Simulation summary

Task: estimate the r²SCAN+U result for PbCr2O4 (P2/c, no. 13).
Answer: crystal density 6.91 g/cm3